Calculated properties

GGA-PBEsol predicts that the barium cobalt nickel arsenide BaCoNiAs2 (I-4m2) has a stiffness matrix element C13 of 68.56 GPa, a stiffness matrix element C33 of 94.60 GPa, a stiffness matrix element C44 of 46.91 GPa, a maximum site-projected spin moment of 0.582 Bohr magnetons, a VRH Poisson's ratio of 0.323 and a polycrystalline longitudinal sound velocity of 4.053 km s⁻¹.

GGA-PBEsol gives ZnIn2SiO6 (R3) a stiffness matrix element C13 of 59.64 GPa, a stiffness matrix element C33 of 183.1 GPa, a stiffness matrix element C44 of 46.69 GPa, a VRH Poisson's ratio of 0.304, a polycrystalline longitudinal sound velocity of 5.816 km s⁻¹ and a shear sound speed (polycrystalline) of 3.084 km s⁻¹.

GGA-PBEsol gives the Ta-Ru-Ni-Cu compound TaRuNiCu (I-4m2) a stiffness matrix element C13 of 222.4 GPa, a stiffness matrix element C33 of 314.1 GPa, a stiffness matrix element C44 of 117.9 GPa, a direction-averaged Drude plasma frequency of 4.713 eV, an in-plane Drude plasma frequency of 4.208 eV and a bare c-axis plasma frequency ωp,c of 5.589 eV.

GGA-PBEsol gives HfZrCO (P4/mmm) a stiffness matrix element C13 of 91.64 GPa, a stiffness matrix element C33 of 581.0 GPa, a stiffness matrix element C44 of 100.4 GPa, a VRH Poisson's ratio of 0.267, a polycrystalline longitudinal sound velocity of 6.412 km s⁻¹ and a shear sound speed (polycrystalline) of 3.613 km s⁻¹.

GGA-PBEsol predicts that MgCdZn2O4 (P-42m) has a stiffness matrix element C13 of 115.7 GPa, a stiffness matrix element C33 of 146.4 GPa, a stiffness matrix element C44 of 50.41 GPa, a VRH Poisson's ratio of 0.382, a polycrystalline longitudinal sound velocity of 5.623 km s⁻¹ and a shear sound speed (polycrystalline) of 2.457 km s⁻¹.

GGA-PBEsol gives the barium scandium silver oxide Ba2ScAgO4 (P4/mmm) a stiffness matrix element C13 of 45.77 GPa, a stiffness matrix element C33 of 199.5 GPa, a stiffness matrix element C44 of 14.40 GPa and a VRH Poisson's ratio of 0.331.

GGA-PBEsol predicts that MnCo4 (I4/m) (remark: doubtful) has a stiffness matrix element C13 of 146.2 GPa, a stiffness matrix element C33 of 315.2 GPa, a stiffness matrix element C44 of 201.3 GPa, a maximum phonon frequency at Γ (simulation cell) of 255.1 cm^-1, a maximum site-projected spin moment of 1.833 Bohr magnetons and a VRH Poisson's ratio of 0.219.

rVV10 predicts that ReWSe2Te2 (P3m1) has a stiffness matrix element C13 of 19.93 GPa, a stiffness matrix element C33 of 53.30 GPa, a stiffness matrix element C44 of 15.56 GPa, a maximum site-projected spin moment of 0.565 Bohr magnetons and a VRH Poisson's ratio of 0.294.